DFT results

PBEsol gives CuPt-ordered Ga0.5Al0.5As (-4.5% [0001] uniaxial strain, lateral dimensions fixed) (remark: without LO-TO splitting) a maximum zone-center phonon frequency (no LO-TO splitting) of 384 1/cm.
LDA gives Ti2ZrS6 (P-3m1) an E_form of -1.64 eV atom⁻¹.